Simulation summary

* Bi2Cu2O2TeSe [P4mm], (101) surface, ending in Te over O, from the bulk band edges: r²SCAN E_vac − E_VBM 4.8 eV
* ThNa₂F₆ [P321], (101̄1) slab, top layer half a plane of F, then F and NaF, from the bulk band edges: HSE E_vac − E_VBM 10.9 eV